Simulation summary

formula; symmetry; functional; result
Y3AlO6; Cmc21, #36; r2SCANh; "high-frequency dielectric constant 3.55; wavenumber of the lowest optical phonon at the Γ point 102 cm-1; highest phonon frequency at Γ with the non-analytical term correction 810 cm-1"
calcium orthovanadate; Cmce, #64; r2SCAN0; "high-frequency dielectric constant 3.18; wavenumber of the lowest optical phonon at the Γ point 97 cm-1; highest phonon frequency at Γ with the non-analytical term correction 966 cm-1"
ZnGa2S4; P-42m; r²SCAN; "high-frequency dielectric constant 5.55; wavenumber of the lowest optical phonon at the Γ point 99 cm-1; highest phonon frequency at Γ with the non-analytical term correction 392 cm-1; mean wavenumber of the polar vibrational modes 205 cm-1"
Cd2MnSnO6; R3, #146; HSE06, on the structure from r2SCAN; high-frequency dielectric constant 4.92